crystal & symmetry & case & theory & ionization potential [eV] \\
\hline
CaSbO4 & P-1 & (110) surface, 11.4 Å film & GGA-PBEsol & 6.17 \\